1. alpha-cristobalite SiO2 (101) surface carrying 4.9 × 10¹⁴ single silanols/cm², band of the antisymmetric Si-O stretch of O bonded to two Si (one mode per cell) at the reacting site before the step O-SiMe3* + AlMe2(OiPr) → O-AlMe(OiPr)* + SiMe4 (earlier: SiMe3(NMe2) binds at O-H and loses NMe2 as HNMe2), slab model with a cell area of 1.6 nm²: r2SCAN+rVV10 mean length of the stretching bonds 1.626 Å, Cartesian force constant between the bond's two atoms (along the bond) 25.6 eV/Å²